Relaxed structures from a DFT study of Mo on Ga's site in GaAl3P4 (P-43m)

They can include metastable forms and reference structures, such as a clean host or a free molecule. Learned potentials proposed many of the starting structures, and made any amorphous part.

A periodic cell (Al18Ga5MoP24, charge -1), relaxed in DD-RSH-CAM with forces of up to 0.11 eV/Å left:
48
Lattice="-5.4726 -5.4726 5.4726 -5.4726 5.4726 5.4726 -5.4726 0 -10.9453" pbc="T T T"
P -6.851 1.365 -6.865
Al -8.226 -2.747 -5.47
Ga -5.476 -0.005 -5.504
Al -8.226 2.728 -5.504
P -9.59 -4.122 -4.125
P -6.846 -1.37 -4.119
P -9.59 1.368 -4.113
P -4.11 1.361 -4.118
Al -10.938 -2.75 -2.762
Al -8.23 -0.01 -2.757
Al -5.49 -2.743 -2.743
Al -2.74 0.011 -2.735
Al -10.978 2.731 -2.75
Al -5.478 2.731 -2.747
P -6.86 -4.111 -1.373
P -9.593 -1.372 -1.373
P -4.104 -1.392 -1.39
P -12.329 1.359 -1.373
P -6.858 1.361 -1.394
P -9.573 4.083 -1.388
Al -8.22 -2.738 -0.008
Ga -10.965 -0.006 0.005
Ga -5.469 -0.005 -0.024
Al -8.216 2.728 -0.009
P -12.334 -1.392 1.371
P -6.844 -1.371 1.352
P -9.579 1.364 1.375
P -4.108 1.36 1.359
P -6.865 4.087 1.374
Al -5.499 -2.75 2.74
Al -13.7 0.007 2.718
Al -8.207 -0.009 2.736
Al -2.742 -0.026 2.723
Al -5.463 2.731 2.734
P -6.847 -4.12 4.107
P -9.59 -1.369 4.1
P -4.111 -1.38 4.092
P -6.852 1.368 4.097
P -4.116 4.1 4.099
Al -8.213 -2.748 5.451
Ga -10.965 -0.006 5.482
Ga -5.483 -0.017 5.463
Al -8.214 2.728 5.489
Mo -5.484 5.461 5.465
P -6.856 -1.379 6.834
P -9.59 1.361 6.846
P -6.851 4.099 6.83
Al -8.222 -0.023 8.205

A periodic cell (Al18Ga5MoP24, charge +3), relaxed in DD-RSH-CAM:
48
Lattice="-5.4726 -5.4726 5.4726 -5.4726 5.4726 5.4726 -5.4726 0 -10.9453" pbc="T T T"
Al -8.247 0.076 -8.167
P -6.843 1.379 -6.827
Mo -10.947 -5.447 -5.468
Al -8.152 -2.693 -5.531
Ga -5.472 -0.005 -5.443
Al -8.173 2.711 -5.399
P -9.61 -4.125 -4.135
P -6.844 -1.387 -4.088
P -9.568 1.356 -4.102
P -12.261 4.152 -4.149
Al -2.786 -0.058 -2.78
Al -10.999 -2.691 -2.69
Al -8.194 -0.01 -2.73
Al -10.858 2.708 -2.698
Al -5.481 2.721 -2.731
P -6.841 -4.091 -1.39
P -9.546 -1.391 -1.383
P -4.122 -1.363 -1.366
P -12.301 1.377 -1.382
P -6.852 1.369 -1.373
P -9.571 4.121 -1.358
Al -8.208 -2.763 -0.003
Ga -10.904 -0.006 -0.012
Ga -5.508 -0.007 0.003
Al -8.205 2.724 -0.003
P -9.573 -4.092 1.382
P -12.292 -1.359 1.359
P -6.867 -1.391 1.375
P -9.561 1.37 1.364
P -4.118 1.378 1.376
P -6.843 4.123 1.351
Al -5.416 -2.693 2.683
Al -8.22 -0.011 2.721
Al -10.935 2.719 2.721
Al -5.557 2.709 2.69
Al -13.629 -0.057 2.772
P -6.805 -4.131 4.134
P -9.57 -1.388 4.08
P -4.093 -1.372 4.093
P -6.846 1.356 4.094
P -4.165 4.16 4.148
Ga -10.941 -0.007 5.434
Al -8.242 2.708 5.393
Al -8.262 -2.692 5.526
Ga -5.469 0.014 5.467
P -6.848 -1.365 6.845
P -9.574 1.376 6.826
Al -8.167 0.076 8.16

A periodic cell (Al18Ga5MoP24, charge -3), relaxed in DD-RSH-CAM:
48
Lattice="-5.4726 -5.4726 5.4726 -5.4726 5.4726 5.4726 -5.4726 0 -10.9453" pbc="T T T"
P -6.846 1.352 -6.874
Al -8.25 -2.777 -5.469
Ga -5.467 -0.008 -5.492
Al -8.212 2.725 -5.523
P -9.606 -4.156 -4.161
P -6.854 -1.371 -4.128
P -9.574 1.385 -4.111
Al -10.936 -2.787 -2.801
Al -5.49 -2.719 -2.75
Al -8.223 -0.007 -2.755
Al -10.985 2.73 -2.759
Al -2.741 0.02 -2.716
P -6.855 -4.097 -1.378
P -15.009 -1.353 -1.399
P -9.593 -1.383 -1.392
P -4.11 -1.39 -1.381
P -12.321 1.363 -1.369
P -6.856 1.374 -1.392
P -9.573 4.092 -1.404
Al -8.213 -2.703 -0.013
Ga -10.95 -0.017 -0.004
Ga -5.483 -0.018 -0.017
Al -8.219 2.751 -0.013
P -9.573 -4.094 1.353
P -12.328 -1.386 1.364
P -6.832 -1.385 1.37
P -1.438 -1.37 1.394
P -9.575 1.368 1.369
P -4.123 1.37 1.358
P -6.871 4.093 1.381
Al -10.946 -2.718 2.722
Al -13.694 0.028 2.701
Al -8.206 -0.019 2.735
Al -2.763 0.005 2.72
Al -5.496 -2.782 2.79
Al -5.457 2.746 2.754
P -6.837 -4.151 4.14
P -9.582 -1.374 4.103
P -4.117 -1.376 4.106
P -6.873 1.386 4.098
Al -8.188 -2.768 5.449
Ga -10.969 -0.021 5.471
Ga -5.487 0.005 5.46
Al -8.233 2.726 5.507
Mo -5.5 5.373 5.472
P -6.846 -1.375 6.823
P -9.601 1.347 6.86
Al -8.205 0.004 8.207

A periodic cell (Al18Ga5MoP24, charge -3, net moment 4 μB), relaxed in DD-RSH-CAM:
48
Lattice="-5.4726 -5.4726 5.4726 -5.4726 5.4726 5.4726 -5.4726 0 -10.9453" pbc="T T T"
P -6.856 1.348 -6.87
Al -8.219 -2.755 -5.455
Ga -5.476 0.018 -5.506
Al -8.22 2.721 -5.503
P -9.537 -4.054 -4.059
P -6.838 -1.357 -4.109
P -9.591 1.368 -4.114
P -4.12 1.364 -4.12
P -12.37 4.021 -4.045
Al -8.229 0.018 -2.753
Al -5.488 2.72 -2.753
Al -10.938 -2.753 -2.746
Al -2.72 0.013 -2.728
Al -10.971 2.713 -2.731
P -6.848 -4.103 -1.357
P -9.585 -1.362 -1.364
P -4.093 -1.393 -1.393
P -12.334 1.342 -1.358
P -6.858 1.37 -1.388
P -9.568 4.086 -1.386
Al -8.226 -2.746 -0.009
Ga -10.968 0.002 0.015
Ga -5.465 -0.012 -0.034
Mo -0.036 -0.01 -0.016
Al -8.225 2.713 -0.012
P -6.85 -1.355 1.342
P -4.103 1.348 1.339
P -12.341 -1.388 1.377
P -9.585 1.367 1.375
P -6.864 4.081 1.37
Al -5.495 -2.729 2.721
Al -13.703 0.038 2.721
Al -8.204 -0.006 2.74
Al -2.743 -0.049 2.702
Al -10.966 2.721 2.727
Al -5.457 2.736 2.727
P -6.906 -4.032 4.018
P -4.063 4.031 4.048
P -9.602 -1.36 4.09
P -4.112 -1.384 4.096
P -6.849 1.369 4.092
Al -8.212 -2.736 5.435
Ga -10.96 -0.003 5.489
Ga -5.49 -0.041 5.456
Al -8.208 2.738 5.489
P -6.854 -1.384 6.832
P -9.582 1.348 6.848
Al -8.229 -0.05 8.218

A periodic cell (Al18Ga5MoP24, charge -2, net moment 1 μB), relaxed in DD-RSH-CAM with forces of up to 0.11 eV/Å left:
48
Lattice="-5.4726 -5.4726 5.4726 -5.4726 5.4726 5.4726 -5.4726 0 -10.9453" pbc="T T T"
P -6.846 1.356 -6.87
Al -8.247 -2.771 -5.473
Ga -5.472 -0.004 -5.502
Al -8.22 2.731 -5.522
P -9.598 -4.143 -4.147
P -6.857 -1.37 -4.135
P -9.58 1.376 -4.113
Al -10.937 -2.777 -2.792
Al -8.225 -0.005 -2.757
Al -10.987 2.731 -2.757
Al -5.497 -2.724 -2.744
Al -2.736 0.025 -2.723
P -6.861 -4.101 -1.373
P -9.597 -1.378 -1.39
P -4.103 -1.391 -1.385
P -12.318 1.356 -1.367
P -6.853 1.377 -1.396
P -9.575 4.087 -1.401
Al -8.215 -2.714 -0.009
Ga -10.954 -0.012 0.003
Ga -5.479 -0.01 -0.022
Al -8.221 2.739 -0.011
P -9.575 -4.1 1.351
P -12.332 -1.389 1.367
P -6.831 -1.379 1.371
P -1.417 -1.373 1.383
P -9.582 1.375 1.378
P -4.122 1.361 1.353
P -6.87 4.087 1.379
Al -10.941 -2.726 2.722
Al -13.701 0.024 2.705
Al -8.209 -0.009 2.737
Al -2.752 -0.012 2.716
Al -5.453 2.74 2.744
Al -5.495 -2.779 2.777
P -6.837 -4.145 4.13
P -9.581 -1.371 4.112
P -4.115 -1.37 4.099
P -6.863 1.379 4.095
Al -8.191 -2.77 5.451
Ga -10.968 -0.009 5.481
Ga -5.486 -0.01 5.463
Al -8.223 2.727 5.505
Mo -5.49 5.404 5.474
P -6.851 -1.372 6.83
P -9.596 1.351 6.852
Al -8.215 -0.012 8.212
P -9.558 -1.359 9.553

A periodic cell (Al18Ga5MoP24, charge -2, net moment 5 μB), relaxed in DD-RSH-CAM:
48
Lattice="-5.4726 -5.4726 5.4726 -5.4726 5.4726 5.4726 -5.4726 0 -10.9453" pbc="T T T"
P -6.844 1.348 -6.868
Al -8.232 -2.747 -5.465
Ga -5.469 -0.001 -5.507
Al -8.223 2.723 -5.515
P -9.531 -4.045 -4.053
P -6.835 -1.364 -4.121
P -9.585 1.37 -4.113
P -4.113 1.366 -4.123
Al -10.942 -2.747 -2.758
Al -8.23 -0.01 -2.761
Al -5.481 2.736 -2.752
Al -5.487 -2.737 -2.739
Al -2.728 0.019 -2.734
Al -10.986 2.719 -2.746
P -6.854 -4.108 -1.366
P -9.593 -1.361 -1.364
P -4.094 -1.388 -1.39
P -12.332 1.347 -1.354
P -6.86 1.366 -1.396
P -9.576 4.078 -1.393
Al -8.219 -2.728 -0.008
Ga -10.968 -0.009 0.015
Ga -5.469 -0.007 -0.034
Al -8.22 2.73 -0.009
P -6.843 -1.358 1.345
P -4.106 1.349 1.337
P -12.343 -1.388 1.372
P -9.579 1.365 1.378
P -6.863 4.079 1.375
Al -5.494 -2.745 2.737
Al -13.709 0.02 2.716
Al -8.209 -0.009 2.742
Al -2.739 -0.031 2.708
Al -5.452 2.72 2.73
P -6.905 -4.045 4.033
P -4.056 4.027 4.034
P -9.602 -1.366 4.102
P -4.111 -1.374 4.092
P -6.854 1.371 4.096
Al -8.204 -2.748 5.446
Ga -10.969 -0.003 5.487
Ga -5.483 -0.024 5.463
Al -8.217 2.721 5.497
Mo -5.488 5.453 5.468
P -6.853 -1.373 6.834
P -9.595 1.346 6.85
P -6.912 4.023 6.896
Al -8.227 -0.032 8.219

A periodic cell (Al18Ga5MoP24, charge -1, net moment 2 μB), relaxed in DD-RSH-CAM:
48
Lattice="-5.4726 -5.4726 5.4726 -5.4726 5.4726 5.4726 -5.4726 0 -10.9453" pbc="T T T"
P -6.828 1.367 -6.864
Al -8.201 -2.739 -5.484
Ga -5.455 0.01 -5.492
Al -8.195 2.739 -5.506
Mo -10.946 5.42 -5.457
P -9.548 -4.107 -4.137
P -6.838 -1.354 -4.125
P -9.569 1.388 -4.111
Al -10.928 -2.758 -2.777
Al -8.211 0.009 -2.753
Al -5.487 -2.723 -2.742
Al -13.662 0.006 -2.742
Al -2.736 0.014 -2.716
Al -10.962 2.748 -2.748
P -6.854 -4.095 -1.375
P -14.994 -1.356 -1.404
P -9.577 -1.372 -1.389
P -4.107 -1.379 -1.374
P -12.295 1.366 -1.369
P -6.842 1.383 -1.387
P -9.561 4.101 -1.389
Al -8.203 -2.714 -0.004
Ga -10.934 -0.003 0.002
Ga -5.476 0.003 -0.006
Al -8.209 2.741 -0.005
P -9.558 -4.092 1.363
P -12.31 -1.381 1.368
P -6.829 -1.37 1.381
P -1.435 -1.379 1.403
P -9.571 1.382 1.381
P -4.117 1.376 1.37
P -6.862 4.098 1.383
Al -10.928 -2.725 2.732
Al -13.681 0.012 2.712
Al -8.201 0.006 2.744
Al -2.752 0.004 2.733
Al -5.477 -2.758 2.768
Al -5.461 2.752 2.751
P -6.846 -4.118 4.123
P -9.574 -1.36 4.114
P -4.102 -1.36 4.103
P -6.854 1.388 4.11
Al -8.206 -2.749 5.466
Ga -10.964 0 5.482
Ga -5.473 -0.002 5.469
Al -8.233 2.735 5.503
P -6.84 -1.366 6.833
P -9.593 1.354 6.854

A periodic cell (Al18Ga5MoP24, charge -1, net moment 4 μB), relaxed in DD-RSH-CAM:
48
Lattice="-5.4726 -5.4726 5.4726 -5.4726 5.4726 5.4726 -5.4726 0 -10.9453" pbc="T T T"
P -6.865 1.373 -6.854
Al -8.214 -2.767 -5.463
Ga -5.488 0.006 -5.5
Al -8.209 2.772 -5.495
P -6.847 -1.368 -4.115
P -9.582 1.405 -4.116
P -9.497 -4.113 -4.028
Al -13.633 -0.01 -2.768
Al -8.223 0.013 -2.764
Al -2.768 0.004 -2.781
Al -10.927 -2.764 -2.745
Al -5.48 -2.733 -2.739
Al -10.964 2.763 -2.74
P -9.571 -1.363 -1.38
P -4.105 -1.368 -1.389
P -12.301 1.365 -1.372
P -6.852 1.373 -1.39
P -9.566 4.096 -1.37
P -6.818 -4.096 -1.342
Al -8.205 -2.724 -0.003
Ga -10.938 0.001 0.006
Ga -5.475 0.004 -0.012
Mo -0.004 0.005 0.004
Al -8.209 2.732 -0.003
P -9.595 -4.095 1.335
P -12.309 -1.369 1.383
P -6.84 -1.362 1.373
P -1.444 -1.363 1.441
P -9.564 1.372 1.384
P -4.113 1.37 1.368
P -6.85 4.096 1.362
Al -5.483 -2.765 2.737
Al -10.936 -2.734 2.731
Al -5.453 2.767 2.737
Al -13.647 0.004 2.774
Al -8.19 0.013 2.756
Al -2.782 -0.01 2.762
P -6.912 -4.116 4.018
P -9.566 -1.37 4.105
P -4.122 -1.398 4.119
P -6.834 1.405 4.111
Al -8.199 -2.768 5.452
Ga -10.927 0.002 5.491
Ga -5.471 -0.005 5.469
Al -8.21 2.768 5.489
P -6.819 -1.398 6.819
P -9.552 1.368 6.846
P -9.508 -1.349 9.505

A periodic cell (Al18Ga5MoP24, net moment 1 μB), relaxed in DD-RSH-CAM with forces of up to 0.13 eV/Å left:
48
Lattice="-5.4726 -5.4726 5.4726 -5.4726 5.4726 5.4726 -5.4726 0 -10.9453" pbc="T T T"
P -6.832 1.369 -6.849
P -9.581 4.097 -6.835
Al -8.196 -2.722 -5.481
Ga -5.455 0.004 -5.479
Al -8.203 2.728 -5.477
P -9.578 -4.093 -4.12
P -6.836 -1.36 -4.111
P -9.568 1.368 -4.103
Al -10.946 -2.728 -2.739
Al -5.476 -2.733 -2.743
Al -8.209 -0.003 -2.741
Al -2.73 -0.002 -2.731
Al -10.938 2.732 -2.738
P -6.856 -4.098 -1.383
P -9.576 -1.369 -1.37
P -4.098 -1.38 -1.378
P -12.313 1.373 -1.373
P -6.844 1.375 -1.382
P -9.564 4.099 -1.379
Al -8.206 -2.733 -0.003
Ga -10.944 0.003 0.004
Ga -5.468 0.003 -0.013
Al -8.206 2.736 -0.003
P -9.56 -4.097 1.374
P -12.314 -1.379 1.37
P -6.837 -1.367 1.363
P -9.569 1.376 1.375
P -4.103 1.373 1.369
P -6.85 4.1 1.373
Al -10.939 -2.734 2.736
Al -5.469 -2.729 2.731
Al -13.684 -0.003 2.723
Al -8.206 -0.002 2.734
Al -2.731 0.008 2.731
Al -5.478 2.733 2.732
P -6.838 -4.093 4.115
P -9.579 -1.36 4.103
P -4.093 -1.364 4.092
P -6.847 1.368 4.097
Mo -5.473 -5.469 5.472
Al -8.22 -2.723 5.475
Ga -10.96 0.004 5.47
Ga -5.471 0 5.469
Al -8.213 2.726 5.473
P -6.851 -1.363 6.846
P -9.583 1.367 6.844
P -6.837 4.096 6.832
Al -8.211 0.009 8.209
